Simulation summary

GGA-PBEsol predicts that BiLi₂NaI₆ in R3 (+1.5% biaxial strain in the (0001) plane) (remark: without LO-TO splitting) has a highest phonon wavenumber at q = 0 (without LO–TO splitting) of 214 cm-1. HSE06 predicts that Be₃Cd₂S₃Se₂ in R3m (remark: without LO-TO splitting) has a highest phonon wavenumber at q = 0 (without LO–TO splitting) of 627 cm-1. HISS predicts that PtPd₅ in P4/mmm (remark: without LO-TO splitting) has a highest phonon wavenumber at q = 0 (without LO–TO splitting) of 219 cm-1. GGA-PBEsol gives Pb₂ScNaO₆ in R3 (remark: without LO-TO splitting) a highest phonon wavenumber at q = 0 (without LO–TO splitting) of 565 cm-1.